Computed values

Q: What does RPBE ΔSCF on r2SCAN+rVV10 geometries give for a surface Al atom (bonded to 8 Ni and 6 Al; 2.1 Å below the surface's top heavy atom; one of 8 alike) of bare NiAl(110) (remark: its lab check passed, but had no case like this)?
A: The Al 2p3/2 BE shift from the substrate signal is -0.15 eV.

Task: estimate the HSE06 ΔSCF on r2SCAN+rVV10 geometries result for an Al atom (bonded to 3 Cl, and to 3 N of the surface) of intact adsorbed AlCl3 on AlN(0001) with 0.75 ML NH₂ and 0.25 ML NH₃ together capping every top Al atom (at a coverage of 1.00/nm²) (remark: its lab check passed, but had no case like this; the slab has an unscreened polarization field; the slab's own field lowers the top's lines by roughly 0.55 eV against the substrate's).
Answer: Al 2p3/2 BE shift from the substrate signal 0.19 eV

Q: What does HSE06 ΔSCF on r2SCAN+rVV10 geometries give for a surface Al atom (bonded to 3 O, and to Cl of the adsorbate; 0.4 Å above the adsorbate-free surface's top heavy atom; one of 3 alike) beside intact adsorbed ZrCl4 on clean (0001)-oriented α-Al₂O₃ surface (at a coverage of 0.73/nm²) (remark: its lab check passed, but had no case like this)?
A: The Al 2p3/2 BE shift from the substrate signal is 0.47 eV.

Q: What does RPBE ΔSCF on r2SCAN+rVV10 geometries give for a surface Al atom (bonded to 6 Ru and 2 Al, and to O of the adsorbate; 0.2 Å above the adsorbate-free surface's top heavy atom) beside reacted AlMe2(OiPr) (split into C4H10AlO (on Al and Ru) and CH3 (on Ru)) on clean (110) surface of RuAl (at a coverage of 1.00/nm²) (remark: its lab check passed, but had no case like this; other products may be lower)?
A: The Al 2p3/2 BE shift from the substrate signal is 0.69 eV.

Q: What does RPBE ΔSCF on r2SCAN+rVV10 geometries give for an Al atom (in C4H10Al; bonded to 2 C, and to 2 O of the surface) of reacted AlEt3 (split into C4H10Al (on O) and C2H5 (on Mo)) on Mo(110), with half a layer of O in threefold hollows (2×1) (coverage 0.89 per nm²) (remark: not checked against measurements; other products may be lower)?
A: The core-level Al 2p3/2 binding-energy shift (relative to Al bonded to 3 C in gaseous AlEt3, after adding the adsorbate-free surface's work function) is -0.86 eV.

Q: What does RPBE ΔSCF on r2SCAN+rVV10 geometries give for an Al atom (bonded to 2 C and Cl, and to Si and Ti of the surface) of intact adsorbed AlMe2Cl on bare C54-TiSi2(001) (coverage 0.64 per nm²) (remark: not checked against measurements; the thin slab distorts; the surface is metastable, as it has a lower form; at best metastable, as a reacted form is lower)?
A: The ΔBE(Al 2p3/2) vs. Al bonded to 2 C and Cl in AlMe2Cl(g) (adsorbate-free surface work function added) is -3.31 eV.